{"formula": "Sc2CrH6", "sg": "Fm-3m", "xc": "PET-OMat-S+D3(BJ) (machine-learned potential)", "mean atomic volume [Å3/atom]": 7.5}
{"formula": "trigonal MnTa2S4Se2", "sg": "P3m1", "xc": "hybrid DFT (HSE06)", "remark": "not the ground state", "D(E) averaged from about 0.4 eV below to about 0.4 eV above E_F [states/eV per atom]": 0.285, "spin polarization near the Fermi level [%]": -10.34, "maximum spin magnetic moment on a single atom [μB]": 3.743}
{"formula": "monoclinic Cu2CdGeTe4", "sg": "C2", "xc": "DFT (r2SCAN)", "mean atomic volume [Å3/atom]": 28.6}
{"formula": "rhombohedral PtAuAg2", "sg": "R-3m", "case": "(11-20) slab, t_film = 7.0 Å", "xc": "TM", "remark": "doubtful", "D(E) averaged from about 0.2 eV below to about 0.2 eV above E_F [states/eV per atom]": 0.371}
{"formula": "trigonal Sr5Nb2V2O15", "sg": "P3m1", "xc": "DFT (r2SCAN)", "mean atomic volume [Å3/atom]": 12.6}
{"formula": "tetragonal Zr2Nb", "sg": "P4/nmm", "case": "(100) slab, t_film = 8.3 Å", "xc": "hybrid DFT (HSE06)", "calculated VBM–CBM gap [eV]": 0.00}
{"formula": "cubic Mg4AlNbO8", "sg": "F-43m", "case": "neutral Mg monovacancy (V_Mg), supercell size: 56 atoms, reference: pure elements", "xc": "WC", "remark": "doubtful: it includes the strain energy of another functional's geometry", "defect formation enthalpy ΔH_f [eV]": 8.44}
{"formula": "tetragonal Ru2PtNiAl4", "sg": "P4mm", "case": "(110) slab, t_film = 10.6 Å", "xc": "DFT (PBEsol)", "γ_surf [J m⁻²]": 2.02}
{"formula": "orthorhombic cesium lead bromide", "sg": "Cmcm", "case": "(100) slab, t_film = 8.9 Å", "xc": "HISS+SOC", "calculated VBM–CBM gap [eV]": 3.10}
{"formula": "rhombohedral ZnAl4As4Se", "sg": "R3m", "case": "(11-20) slab, t_film = 8.0 Å", "xc": "hybrid DFT (HSE06)", "calculated VBM–CBM gap [eV]": 1.96}
{"formula": "tetragonal MgSc2Zn", "sg": "P4/mmm", "case": "(110) slab, t_film = 7.0 Å", "xc": "HISS", "D(E) averaged from about 0.2 eV below to about 0.2 eV above E_F [states/eV per atom]": 0.699}
{"formula": "BaRuPtO6", "sg": "P312", "xc": "DFT (r2SCAN)", "lattice constant a [angstrom]": 5.267, "c [angstrom]": 5.651, "mass density [g/cm^3]": 6.477, "average nearest-neighbor distance [angstrom]": 2.021, "min. internuclear distance [angstrom]": 1.933}
{"formula": "tetragonal LaCu2O4", "sg": "I41/a", "case": "neutral La monovacancy (V_La), 28-atom host supercell", "xc": "DFT (r2SCAN)", "mean radial displacement of the defect's first coordination shell (positive outward) [angstrom]": 0.115, "max. displacement of host atoms [angstrom]": 0.205}
{"formula": "rhombohedral La2CuSi", "sg": "R3m", "xc": "DFT (PBEsol)", "D(E) averaged from about 0.4 eV below to about 0.4 eV above E_F [states/eV per atom]": 0.652}
{"formula": "rhombohedral CrSb3S8", "sg": "R-3m", "xc": "HSE03", "maximum spin magnetic moment on a single atom [μB]": 2.883}
{"formula": "ZnAs2", "sg": "P21/c", "xc": "DFT (PBEsol)", "calculated min. direct gap [eV]": 0.237, "experimental value": "band gap = 0.9 eV (298 K)"}
{"formula": "rhombohedral ZnAlAsSe", "sg": "R3m", "case": "substitutional Sb impurity at the Se site (Sb_Se), substituted fraction x = 1/7", "xc": "DFT (PBEsol)", "remark": "doubtful", "net μ_spin per cell [μB]": 0.327, "maximum spin magnetic moment on a single atom [μB]": 0.035}
{"formula": "Cd2Zn3Se5", "sg": "R3m", "case": "(11-20) surface, 4.1 Å film", "xc": "SOGGA", "E_vac − E_CBM [eV]": 3.59}
{"formula": "trigonal Cd6S2Se3Te", "sg": "P31m", "case": "(10-10) slab, t_film = 6.4 Å", "xc": "DFT (r2SCAN)", "E_vac − E_CBM [eV]": 3.77}
{"formula": "monoclinic Ag2CdSnSe4", "sg": "Pm", "case": "substitutional Zn impurity at the Cd site (Zn_Cd), substituted fraction x = 1/4", "xc": "hybrid DFT (HSE06)", "remark": "doubtful: it includes the strain energy of another functional's geometry", "substitutional energy [eV]": -0.32}
{"formula": "rhombohedral CaLa2CoO6", "sg": "R-3", "case": "neutral antisite Ca on the La sublattice (Ca_La), supercell size: 30 atoms, reference: pure elements", "xc": "r2SCAN+rVV10", "remark": "doubtful: it includes the strain energy of another functional's geometry", "defect formation enthalpy ΔH_f [eV]": 3.07}
{"formula": "monoclinic Ti4VO8", "sg": "C2/m", "case": "neutral Ti monovacancy (v_Ti) (site 3 of 3), supercell size: 26 atoms, reference: pure elements", "xc": "r2SCAN+rVV10", "defect formation enthalpy ΔH_f [eV]": 3.81}
{"formula": "tetragonal V5Al3", "sg": "I4/mmm", "case": "(100) slab, t_film = 3.7 Å", "xc": "DFT (r2SCAN)", "calculated VBM–CBM gap [eV]": 0.00}
{"formula": "tetragonal Sr5CaZn4", "sg": "P4/mmm", "xc": "DFT (PBEsol)", "D(E) averaged from about 0.2 eV below to about 0.2 eV above E_F [states/eV per atom]": 0.775}